a free-standing Hf0.5Zr0.5O2 slab (parent phase: polar orthorhombic Pca21, orientation: (101), cation layers: 8) (polar axis along c, alternating Hf and Zr planes, 1 OH⁻ adsorbed on the positive surface and 1 H⁺ on the negative surface per 37 Å² cell) was studied in one-shot HSE06 on r²SCAN+rVV10 orbitals and geometries (remark: not checked against measurements), where its surface energy per unit area (mean of both faces, relative to the crystal and free H2O at 0 K) equals 1.2 J/m2, its energy with respect to the bulk monoclinic (P21/c) phase and isolated H2O at 0 K equals 410.1 meV per cation, its E_rel of the parent crystal (reference: bulk monoclinic P21/c) equals 66.1 meV per cation and its ΔE_rxn per pair of charges added to the faces (clean-slab reference, H2O consumed, exothermic if negative) equals -2.780 eV. a free-standing (011) film of 12 cation layers cut from monoclinic (P21/c) HfO2 (bare) was studied in LDA on r²SCAN+rVV10 geometries (remark: not checked against measurements), where its surface energy per unit area (mean of both faces) equals 1.8 J/m2, its total energy relative to the bulk m-phase (P21/c) equals 355.5 meV per cation and its magnitude of the vacuum-level offset between the two faces equals 0.00 eV. Within HSE06 on r²SCAN+rVV10 geometries, an m-ZrO2 (010) slab in vacuum (P21/c, 6 cation layers) (uncovered surfaces, 2×1 periodic cell) (remark: not checked against measurements) is found to have a surface energy per unit area (mean of both faces) of 1.3 J/m2, a total energy relative to the bulk m-phase (P21/c) of 361.3 meV per cation and a magnitude of the vacuum-level offset between the two faces of 0.00 eV.